1. fluorite-type NiSi₂(311), film 9.8 angstroms in thickness: hybrid DFT (HSE06) WF 5.11 eV; vs expt.: NiSi2 (Fm-3m): work function 5.03 eV
2. Li2SnF6 (P42/mnm), (001) surface, 13.8 Å film: DFT (LDA) EA 3.87 eV
3. La2BiS (R-3m), Se substituting for S, 25% Se: r2SCAN+SOC electronic density of states near the Fermi level (within about 0.4 eV) 0.466 states/eV per atom
4. Cd₂STe₅Zn₄ (#1), neutral Cd vacancy defect (next to 1 S and 3 Te), calculated in a cell of 24 atoms: DFT (PBEsol) mean outward relaxation of the nearest neighbours around the defect -0.241 Å, maximum host-atom displacement 0.369 Å
5. BiIn₂SbTe₆, 2D sheet: DFT (PBEsol) (remark: doubtful) EA 4.72 eV
6. CdHgSSe (P3m1), (11-20) surface, 4.2 Å film: hybrid DFT (HSE06) calculated bandgap 2.72 eV
7. AuPdSi₂Sr(100) (#119), film 6.5 angstroms in thickness: hybrid DFT (HSE06) WF 3.87 eV
8. Ba2ZnSi2SO6 (P1), close pair: SG4 calculated largest Eg near the Fermi energy 3.440 eV, calculated energy of the lowest unoccupied state relative to the highest occupied state 3.440 eV
9. ordered Cd₀.₃₇₅Zn₀.₆₂₅Te (#160), neutral Te vacancy defect (site 2 of 8), calculated in a cell of 48 atoms: hybrid DFT (HSE06) mean outward relaxation of the nearest neighbours around the defect -0.041 Å, maximum host-atom displacement 0.981 Å
10. PtAgO2 (C2/m), (010) surface, 7.7 Å film: mBEEF WF 5.38 eV
11. C₄Nb₃Ta₃W₂ (#156), Ta-site Pb (site 2 of 3), 1/12 substitution: HISS electronic density of states near the Fermi level (within about 0.4 eV) 0.269 states/eV per atom
12. Tl2CdGeS4 (I-42m), (100) surface, 3.8 Å film: DFT (LDA) EA 4.92 eV
13. CGe₂Si₅ (#38), C-site O, 1/4 substitution: DFT (LDA) (remark: doubtful: it includes the strain energy of another functional's geometry) ΔE_sub -3.13 eV
14. Al₃FeSc₄(110) (#123), film 9.1 angstroms in thickness: DFT (r2SCAN) (remark: doubtful) WF 3.84 eV
15. CoCu₂Sc₃ (#123): hybrid DFT (HSE06) (remark: doubtful: it includes the strain energy of another functional's geometry) ΔEf -0.35 eV atom⁻¹
16. GaRh₂V(100) (#139), film 3.9 angstroms in thickness: DFT (r2SCAN) surface energy per unit area 2.17 J m-2